CrB-type ZrNi(010) surface, 9.9 Å thin film by EAM (force field) → surface energy per unit area 2.0 J/m^2
MoSSe in P3m1, neutral Mo vacancy (site 1 of 4), 36-site supercell, all Δμ = 0 relative to the elemental phases by MACE-MPA-0+D3(BJ) (machine-learned potential) → energy of formation 4.3 eV
famatinite-type Cu3AsSe4, substitutional Mg impurity at the Cu site (site 1 of 2), 1 of 12 replaced by MACE-MPA-0 (machine-learned potential) → substitution energy -1.6 eV
Sn2Pt2S4Te3Se, sheet by rev-vdW-DF2 (remark: doubtful) → valence band maximum below the vacuum level 4.8 eV
TlAs, (110)-oriented film, film thickness ~9 Å by PBE+D3(BJ) → CBM depth below vacuum 4.4 eV
PtSSe in P3m1, neutral Pt vacancy (site 3 of 4), 36-site supercell, all Δμ = 0 relative to the elemental phases by r²SCAN+rVV10 (remark: doubtful: it relaxed to a cell whose proportions differ from the given one's by over 8%) → energy of formation 3.8 eV
PtS2 in P-3m1, isolated sheet, 2 monolayers by optB88-vdW → CBM effective mass 0.39 m_0
In4AlN5(110) surface in C2/m, 12.1 Å thin film by DFT-PBEsol → average distance from each atom to its closest neighbor 2.122 Å, film thickness (nucleus to nucleus) 11.37 Å, minimum distance between any two atoms 1.895 Å
ZrTi3O8 in Cm, neutral O self-interstitial, calculated in a cell of 36 atoms by DFT-PBEsol → maximum host-atom displacement 0.704 Å
BaZnSbF in P4/nmm, substitutional In impurity at the Zn site, 1 of 8 replaced by DFT-PBE → substitution energy 0.3 eV
SnSi5C4Ge2 in P3m1, substitutional B impurity at the C site (site 4 of 4), 1 of 12 replaced by GFN1-xTB (tight binding) → density of states within about 0.4 eV of the Fermi energy 0.116 states/eV per atom
PdNb2O3S3 in Cm by DFT (LDA) → density of states within about 0.4 eV of the Fermi energy 0.125 states/eV per atom
HfGeO4 in P21/m by DFT-PBE → heat of formation -2.5 eV/atom
GaSn(10-10) surface in P63/mmc, 7.6 Å thin film by PET-OMat-S (machine-learned potential) → surface energy per unit area 0.4 J/m^2
SiO2 in Pna21, neutral H interstitial, calculated in a cell of 24 atoms by DFT-PBEsol (remark: doubtful) → maximum site-projected spin moment 0.366 μB
Ni2Al5(110) surface in C2/m, 10.6 Å thin film by EAM (force field) → surface energy per unit area 1.4 J/m^2